First-principles data

HSE gives Be₇ZnSi₈As₄P₁₂ (P1, no. 1) a volume of 17.4 Å³ per atom.

optB86b-vdW gives hexagonal GeSb4Te7 (P-3m1) a net magnetic moment of 0.00 μB per atom.

r²SCAN gives neutral V_N in Be₂PN₃ (Cmc2₁, no. 36) (N-rich) a formation energy of 4.62 eV.

r²SCAN+rVV10 gives YInSe3 (R3m) a volume of 28.6 Å³ per atom.

r²SCAN predicts that Ti₃Se₃S (P6₃/m, no. 176) has a density of 4.73 g/cm³, an energy above competing phases of -27 meV/atom, a cohesive energy of 4.97 eV/atom and a states at Fermi level of 0.28 per eV per atom.

r²SCAN+rVV10 predicts that CdZn₃Se₄ (I-42m, no. 121) has a binding energy of a hydrogen-like donor of 18.2 meV, an orbital radius of a hydrogen-like donor of 41.2 Å and a static permittivity that screens a point charge of 9.6.

r²SCAN+rVV10 gives the (211) surface of Hf4In5Al (P4/m) a work function of 4.30 eV.

r²SCAN gives ScMnSi₂ (Pbam, no. 55) a density of 4.36 g/cm³, an energy above competing phases of 7 meV/atom, a cohesive energy of 4.74 eV/atom and a states at Fermi level of 0.29 per eV per atom.